First-principles data

Within DFT (PBEsol), Mg4O7Zn3 in #139 is found to have a formation enthalpy of -2.21 eV atom⁻¹.